compound	case	theory	remark	result
Sn in place of Si at the interface of NiSi2(110) on Si(110)	1.59×10¹⁴ per cm²	r²SCAN	an idealized interface; this method failed its lab check	energy on the substitutional site in the interior of Si relative to the main interface site 0.17 eV; relative energy when substituting for Si in the 5th Si atomic layer (main interface site = 0) 0.16 eV; site energy when replacing a host atom in the third silicon atomic layer, with the main interface site taken as zero 0.15 eV; E(Si site, 2nd atomic layer of Si) − E(main interface site) 0.13 eV; energy on the substitutional site in the first atomic layer of Si relative to the main interface site 0.00 eV; relative energy E$_{rel}$ at the silicon site in the 1st atomic plane of NiSi$_{2}$ (main interface site taken as zero) 0.10 eV
Ag(001)/LiF(001) (rock salt type)	-	r2SCAN+rVV10	this method failed a lab check: a work of adhesion's change between two substrates	W$_{sep}$ 0.37 J m⁻²; effective work of adhesion min(W$_{sep}$, 2γ_metal) 0.37 J m⁻²; Young–Dupré contact angle 136 deg
Fm-3m BaF2(110) on Fd-3m La2Zr2O7(110)	-	r2SCAN+rVV10	-	W$_{sep}$ 0.64 J m⁻²; d$_{min}$ (film–substrate) 2.25 Å; interface dipole -0.90 eV
cubic CdSe(110)/TiO$_{2}$(101) (I4$_{1}$/amd) heterostructure	-	r2SCAN+rVV10 with HSE06 band edges	-	VBM of CdSe relative to TiO$_{2}$ 2.37 eV; CBM of CdSe relative to TiO$_{2}$ 0.17 eV
NaN$_{3}$(01-12)/trigonal La$_{2}$O$_{3}$(01-11) heterostructure	-	r2SCAN+rVV10 with HSE06 band edges	-	VBM of NaN$_{3}$ relative to La$_{2}$O$_{3}$ -0.50 eV; CBM of NaN$_{3}$ relative to La$_{2}$O$_{3}$ -0.54 eV
Ir$_{2}$P(100) on Gd$_{3}$BiO$_{3}$(100)	-	r2SCAN+rVV10 with HSE06 band edges	this method failed a lab check: a barrier's change between two metals on one substrate; 4f levels left out	n-type barrier height 1.00 eV; p-type barrier height -0.38 eV
crystalline WAlC2 on amorphous Al2O3	-	r2SCAN with HSE06 band edges	a learned potential made the glass; doubtful	p-type barrier height 4.012 eV
AgGaS$_{2}$(103)/AgInS$_{2}$(103) heterostructure	-	r2SCAN+rVV10	not checked against measurements	VBM of AgGaS$_{2}$ relative to AgInS$_{2}$ -0.08 eV; CBM of AgGaS$_{2}$ relative to AgInS$_{2}$ 0.71 eV
TiSe(10-10) on top of BAs(100)	-	r2SCAN+rVV10	-	d$_{min}$ (film–substrate) 2.14 Å; interface dipole -1.46 eV
Pt(111) on top of NbO$_{2}$(101)	-	r2SCAN+rVV10	-	d$_{min}$ (film–substrate) 2.06 Å; interface dipole 2.28 eV
MgO(100)/ZnSe$_{2}$(100) heterostructure	-	r2SCAN+rVV10 with HSE06 band edges	-	VBM of MgO relative to ZnSe$_{2}$ -1.06 eV; CBM of MgO relative to ZnSe$_{2}$ 3.98 eV
PtSb contact to 6H-SiC(0001)	-	r2SCAN with HSE06 band edges	this method failed its lab check	n-type barrier height 1.44 eV; p-type barrier height 1.47 eV